Computed values

aqueous Si(CH3)2(NH2)-NHSiH3 + OH⁻ reaction (Si–N cleavage, SiCN cluster model), associative pathway, 3 additional explicit waters, etchant concentration 1 mol/L by ωB97M-V/SMD//B3LYP-D4 (remark: this method missed its lab check) → Eel(reactant complex) − Eel(separated reactants) -38.6 kJ/mol, electronic energy of TS1 (Si–O bond formation) relative to the isolated reactants -8.4 kJ/mol, electronic energy of the adduct intermediate relative to the separated reactants -18.7 kJ/mol, electronic energy ΔEel of the second TS (H transfer with rupture of the Si–N bond) referenced to the infinitely separated reactants 7.6 kJ/mol, electronic energy of the post-reaction complex with respect to the separated reactants -86.8 kJ/mol
Si–Cl bond cleavage by F⁻ in Si(SiH3)3–Cl (a cluster model of halogen-etched silicon) in aqueous solution, no further explicit waters, etchant at 1 mol/L, direct path with no adduct by ωB97M-V/SMD//B3LYP-D4 (remark: this method missed its lab check; with so few waters the separated reactants lie too high, so the etchant seems too reactive) → Eel(reactant complex) − Eel(separated reactants) -3.0 kJ/mol, electronic energy of the post-reaction complex with respect to the separated reactants -141.3 kJ/mol